Formula & Symmetry & Method & Conduction-band density of states effective mass [m0] & Effective electron mass m$_{n}$* in the direction of lowest mass [m0] & Largest principal value of the conduction-band effective mass tensor [m0] & Interband spacing to the next-higher band at the electron band edge [eV] & DOS effective mass m$_{d}$* for holes [m0] & Hole effective mass in the lightest direction [m0] \\
\hline
AgCuI$_{2}$ & P4/nmm, tetragonal & r2SCAN & 0.27 & 0.27 & 0.32 & 1.83 & 3.03 & 0.96 \\
zinc germanium dinitride & I$\bar{4}$2d, tetragonal & r2SCAN & 0.19 & 0.19 & 0.20 & 1.61 & 0.94 & 0.61 \\
lead tetraborate & Pmn2$_{1}$, orthorhombic & r2SCAN & 0.65 & 0.64 & 0.68 & 1.05 & 1.92 & 1.46 \\
BaGaSbO & Pmc21 & r2SCAN & 1.18 & 0.18 & 1.13 & 0.01 & 0.87 & 0.10 \\